Calculated properties

With r2SCAN+rVV10 on rev-vdW-DF2 geometries, we obtain for single Sc atom on free-standing ML 1H-NbS2 with one empty S column (remark: this method missed its lab check; noisy, as this method makes the sheet falsely magnetic) an energy relative to the free atom (at the transition state for passing through) of -4.44 eV and an energy relative to an adatom on the pristine sheet (at the transition state for passing through) of 2.25 eV.
Calculations on single Sr atom on free-standing ML 1H-TaS2 with one empty S column with rev-vdW-DF2 (remark: the same calculation in r2SCAN+rVV10 missed its lab check) yield an energy relative to the free atom (at the transition state for passing through) of -0.64 eV, an energy relative to bulk Sr (at the transition state for passing through) of 0.94 eV and an energy relative to an adatom on the pristine sheet (at the transition state for passing through) of 4.10 eV.
Calculations on a lone Nb atom on free-standing graphene with a triangular tetravacancy (central C and its three neighbours missing) singly H-terminated at its 6 rim sites with HSE06+rVV10 on r2SCAN+rVV10 geometries (remark: the same calculation in r2SCAN+rVV10 missed its lab check) yield an energy relative to the free atom (at the transition state for passing through) of -2.80 eV and an energy relative to an adatom on the pristine sheet (at the transition state for passing through) of -1.60 eV.
With RPBE on r2SCAN+rVV10 geometries, we obtain for isolated V atom on substrate-free 1T-HfSe2 single layer with a cross-layer Se vacancy pair on nearest-neighbour top and bottom sites (remark: the same calculation in r2SCAN+rVV10 missed its lab check; the top is a crossing of two electronic states; the empty opening is metastable) an energy relative to the free atom (at the transition state for passing through) of -2.34 eV and an energy relative to an adatom on the pristine sheet (at the transition state for passing through) of 0.66 eV.
With r2SCAN+rVV10, we obtain for isolated Mo atom on substrate-free 1T-HfSe2 single layer with a cross-layer Se vacancy pair on nearest-neighbour top and bottom sites (remark: this method missed its lab check; may not be converged; includes a lasting relaxation of the sheet; the empty opening is metastable) an energy relative to the free atom (at the transition state for passing through) of -2.67 eV, an energy relative to bulk Mo (at the transition state for passing through) of 3.32 eV and an energy relative to an adatom on the pristine sheet (at the transition state for passing through) of 0.06 eV.
Calculations on lone indium atom on a free-standing one-layer 1T-PtSe2 membrane with one missing Se atom in the top face with HSE06+rVV10 on r2SCAN+rVV10 geometries (remark: the same calculation in r2SCAN+rVV10 missed its lab check; may not be converged; the highest hop lies on one face, not in the crossing) yield an energy relative to the free atom (at the transition state for passing through) of -1.43 eV and an energy relative to an adatom on the pristine sheet (at the transition state for passing through) of 0.29 eV.
With RPBE on r2SCAN+rVV10 geometries, we obtain for one calcium atom on an unsupported GaSe monolayer with one selenium vacancy on the upper side (remark: the same calculation in r2SCAN+rVV10 missed its lab check) an energy relative to the free atom (at the transition state for passing through) of -1.04 eV and an energy relative to an adatom on the pristine sheet (at the transition state for passing through) of 0.00 eV.
Calculations on Mn single atom + V_Te(top) in free-standing 1H-MoTe2 monolayer with HSE06+rVV10 on r2SCAN+rVV10 geometries (remark: the same calculation in r2SCAN+rVV10 missed its lab check; the path didn't fully converge) yield an energy relative to the free atom (at the transition state for passing through) of -1.93 eV and an energy relative to an adatom on the pristine sheet (at the transition state for passing through) of -1.22 eV.
With r2SCAN+rVV10, we obtain for one Cr atom on free-standing monolayer 1H-MoSe2 with a vacancy of one Mo and all its six Se neighbours (remark: this method missed its lab check; the empty opening is metastable) an energy relative to the free atom (at the transition state for passing through) of -4.27 eV, an energy relative to bulk Cr (at the transition state for passing through) of -0.53 eV and an energy relative to an adatom on the pristine sheet (at the transition state for passing through) of -3.12 eV.
With HSE06+rVV10 on r2SCAN+rVV10 geometries, we obtain for one Fe atom on free-standing monolayer 1T-PtS2 with two S vacancies, one in each face and as close as they can be (remark: the same calculation in r2SCAN+rVV10 missed its lab check; the empty opening is metastable) an energy relative to the free atom (at the transition state for passing through) of -3.02 eV and an energy relative to an adatom on the pristine sheet (at the transition state for passing through) of -1.43 eV.
With rev-vdW-DF2 on r2SCAN+rVV10 geometries, we obtain for Fe on free-standing graphene with an O_4 divacancy (O substituting rim carbons) (remark: the same calculation in r2SCAN+rVV10 missed its lab check; a lower path may be missing) an energy relative to the free atom (at the transition state for passing through) of -0.51 eV and an energy relative to an adatom on the pristine sheet (at the transition state for passing through) of 0.04 eV.
With HSE06+rVV10 on r2SCAN+rVV10 geometries, we obtain for lone Cu atom on a substrate-free pristine 1T-ZrS2 single layer (remark: the same calculation in r2SCAN+rVV10 missed its lab check; may not be converged) an energy relative to the free atom (at the transition state for passing through) of -0.13 eV.